Simulation summary

[rev-vdW-DF2] solid Ga(PMe3)Cl3, molecular crystal, space group P21/m, 2 formula units per primitive cell, hypothetical packing copied from the Al analogue: density = 1.843 g/cc, unit-cell length along the unique axis = 10.204 Å, lowest Γ-point optical phonon wavenumber = 36 cm^-1
[GGA-PBEsol] TiAl₃ [#139], aluminum atoms randomly occupying titanium lattice sites, D022 structure, 3.1 per 100 lattice sites, or 12% of the Ti sites: density = 3.34 g/cc, volume dilatation referred to a perfect lattice of as many sites (uncertain by no less than 0.5 percentage points) = 0.6 %
[r2SCAN+rVV10] monoclinic (P21/c) HfO2 with Al on 12.5% of the cation sites and compensating vacancies on 3.12% of the O sites, with the dopants clustered on neighbouring sites, stress-free, Hf28Al4O62 cell: density = 9.441 g/cc, effective polar vibrational mode frequency = 346 cm^-1
[r2SCAN+rVV10] monoclinic (P21/c) Hf0.5Zr0.5O2 with Ho on 6.25% of the cation sites and compensating vacancies on 1.56% of the O sites, stress-free, one quasi-random Hf15Zr15Ho2O63 cell: density = 7.954 g/cc, effective polar vibrational mode frequency = 344 cm^-1
[r2SCAN+rVV10] Pca2_1 Hf₀.₅Zr₀.₅O₂:(Y,Ge) with 12.5% Y and 6.25% Ge on the cation sublattice and 3.12% charge-compensating V_O on the O sublattice, stress-free, one quasi-random Hf13Zr13Y4Ge2O62 cell: density = 7.617 g/cc, effective polar vibrational mode frequency = 282 cm^-1
[r2SCAN+rVV10] GaN (wurtzite), Mg content 16.7% and Nb content 8.33% of cation sites, stress-free, one quasi-random Ga36Mg8Nb4N48 cell: density = 5.510 g/cc, effective polar phonon frequency normal to the c axis = 532 cm^-1, effective polar phonon frequency along the c axis = 502 cm^-1
[r2SCAN+rVV10] wurtzite-structure Al₀.₆₇Sc₀.₃₃N with 8.33% of its cation sites occupied by Ga, (0001) film at +3% biaxial strain, one quasi-random Al28Sc16Ga4N48 cell: density = 3.565 g/cc, effective polar phonon frequency normal to the c axis = 574 cm^-1, effective polar phonon frequency along the c axis = 422 cm^-1
[GGA-PBEsol] Mo₇₂N₁₈O₁₀ in amorphous form, melt-quenched (remark: a learned potential made the glass): density = 9.32 g/cc
[r2SCAN+rVV10] monoclinic (P21/c) Hf0.5Zr0.5O2 with Lu on 3.12% of the cation sites and Ta on 3.12% of the cation sites, stress-free, one quasi-random Hf15Zr15LuTaO64 cell: density = 8.131 g/cc, effective polar vibrational mode frequency = 346 cm^-1
[GGA-PBEsol] HfSi [#62], hafnium atoms randomly occupying silicon lattice sites, 6.2 per 100 lattice sites, or 12% of the Si sites: density = 10.7 g/cc, volume dilatation referred to a perfect lattice of as many sites (uncertain by no less than 0.5 percentage points) = 4.6 %
[GGA-PBEsol] TiSi2 [Fddd], randomly placed interstitial N atoms, 11.9 per 100 lattice sites (remark: a cell changed shape, which a film might not allow): density = 4.08 g/cc, volume dilatation referred to a perfect lattice of as many sites (uncertain by no less than 0.5 percentage points) = 7.4 %
[rev-vdW-DF2] solid Ir2(cod)2(OEt)2, molecular crystal, space group P2/c, 2 formula units per primitive cell: density = 2.375 g/cc, unit-cell length along the unique axis = 6.279 Å